Calculated properties

r2SCAN molecular dynamics predicts that a PKA on the Se sublattice of tungsten(IV) selenide (WSe<sub>2</sub>) (2H polytype, 3-fold W-coordinated, 150-atom supercell at 0 K, r2SCAN+rVV10 lattice constants, recoil ~3° off a bond axis, pointing towards that neighbour, 3° from the nearest bond direction, 46° from the c axis, impact parameter 0.1 Å to the W atom 2.5 Å ahead, single trajectory at a 35.7 eV recoil) has a number of surviving Se vacancies of 0.00, a number of surviving W vacancies of 1, a final count of defect atoms (interstitials + shifted atoms + antisites) of 2, a like-atom replacement count of 0.00 and a final PKA displacement of 0.1 angstrom.